First-principles data

HSE06 predicts that F on O's site next to N on O's site in cubic Y2O3 in Ia-3 (in its lowest form at each charge) (remark: the pair may not be bound; an unsure charge correction; not checked against measurements) has a linear pressure coefficient of ε(+3/+1) − E_VBM of -12 meV/GPa and a d(EC − ET)/dp, +3/+1 level of 41 meV/GPa. HSE06 predicts that a Cd-on-Si substitution (CdSi) in alpha-quartz silica (in its lowest form at each charge) (remark: a doubtful state; depends on the cell's size; not checked against measurements) has a linear pressure coefficient of ε(0/-1) − E_VBM of 228 meV/GPa and a d(EC − ET)/dp, 0/-1 level of -123 meV/GPa.